First-principles data

- SnSi2Ge3 (Pm), neutral germanium-on-silicon antisite (GeSi) (site 2 of 4), periodic cell with 24 atoms: PBEsol mean outward shift of the defect site's first shell of neighbours 0.037 Å, largest shift of a host atom 0.044 Å
- LaIrPtGa2 (Cmme), cobalt substituting for platinum (CoPt), site fraction 1/6: HSE06 density of states within about 0.4 eV of the Fermi level 0.401 states/eV per atom
- HfTa3Si2(110) surface (Fmm2), 6.6 Å thin film: PBEsol surface energy 2.68 J/m2
- BaSr2Ag6 (P6/mmm), (10-10) surface, 14.2 Å film: LDA (remark: doubtful: it includes the strain energy of another functional's geometry) surface energy 1.01 J/m2
- ordered Cd0.8Hg0.2S0.8Se0.2(010) surface (Imm2), 4.2 Å thin film: HSE06 calculated band gap 2.51 eV
- CaY2Te3(11-20) surface (P-3m1), 4.4 Å thin film: HSE06 ionization potential 2.98 eV
- MnCu2Zn6(010) surface (C2/m), 7.6 Å thin film: HSE06 (remark: not the ground state; doubtful) density of states within about 0.2 eV of the Fermi level 0.315 states/eV per atom, spin polarisation near the Fermi level -22.70 %
- IrPt8(110) surface (I4/mmm), 11.7 Å thin film: r²SCAN density of states within about 0.2 eV of the Fermi level 1.713 states/eV per atom
- Sr2Mn4Si3Ge (Amm2): SevenNet-l3i5 (machine-learned potential) (remark: doubtful: it relaxed to a cell whose proportions differ from the given one's by over 8%) volume 18.2 Å³/atom
- Pd5SnSe (P4/mmm): r²SCAN lattice constant a 4.094 Å, lattice constant c 6.969 Å
- Ti2VCN2 (I4/mmm), molybdenum substituting for vanadium (Mo_V), site fraction 1/5: LDA (remark: doubtful: it includes the strain energy of another functional's geometry) substitution energy 1.28 eV
- Zr4NiZn3(110) surface (P4/mmm), 11.5 Å thin film: r²SCAN density of states within about 0.2 eV of the Fermi level 0.963 states/eV per atom
- AgNCO (R-3), gallium substituting for silver (GaAg), site fraction 1/6: HSE06 calculated widest gap near the Fermi level 3.933 eV, calculated gap between filled and empty levels 3.933 eV
- Ca4MgGa3 (P4/mmm), neutral Ga vacancy (site 3 of 3), 32-atom cell, from the pure elements: HSE06 (remark: doubtful: it includes the strain energy of another functional's geometry) formation energy 0.90 eV
- SrCoGa5 (P4/mmm), germanium substituting for gallium (GeGa) (12-fold site), site fraction 1/20: r²SCAN substitution energy -0.01 eV
- Fe3ZnC (Pm-3m), neutral iron vacancy (VFe), periodic cell with 35 atoms: r²SCAN density of states within about 0.4 eV of the Fermi level 0.707 states/eV per atom, spin polarisation near the Fermi level -54.24 %, net spin moment of the cell 47.73 μB, largest spin moment on one atom 2.519 μB